[DFT-PBE] NbW (space group I41/amd, tetragonal), (110)-plane biaxial strain: -2%: density of states at the Fermi level = 0.645 states/eV per atom, energy relative to the unstrained cell = 14.49 meV/atom, mean in-plane stress, positive in tension = -7.085 GPa
[DFT-PBE] Bi2SbS3 (space group P-3m1, trigonal) (remark: doubtful): density of states at the Fermi level = 0.595 states/eV per atom
[revTPSS] WVS4 (space group Cmmm): density of states at the Fermi level = 0.756 states/eV per atom, spin polarisation near the Fermi level = 3.30 %, largest spin moment on one atom = 0.695 μB
[DFT-r2SCAN] HfN (space group P63/mmc, hexagonal): density of states at the Fermi level = 0.262 states/eV per atom